DFT results

Within r2SCAN, the (100) surface of Mg3SnSe4 [I-42m] (6.1 Å film) is found to have an average nearest-neighbor distance ⟨d_NN⟩ of 2.570 angstrom, a height difference between the highest and lowest nuclei in the film of 4.117 angstrom and a minimum distance between any two atoms of 2.541 angstrom.
intermetallic La3Ag2Al7 [R-3m, no. 166] was studied in rMS-RPBEl, where its density of states within about 0.4 eV of the Fermi energy equals 0.399 states/eV per atom.
The (110) surface plane of nickel phosphide Ni8P [I4/mmm, no. 139] (10.3 Å slab) was studied in PBEsol, where its density of states within about 0.2 eV of the Fermi energy equals 1.382 states/eV per atom, its spin polarization P close to the Fermi level equals -45.51 % and its maximum atom-resolved spin moment equals 0.390 Bohr magnetons.
Within PBEsol, a neutral calcium monovacancy (V(Ca)) (next to 3 In, 3 Ir and 7 Sn) in intermetallic Ca2Ir2InSn3 [Cm, no. 8] (32-atom simulation cell, with respect to the elemental phases) is found to have a ΔE_f of 2.83 eV.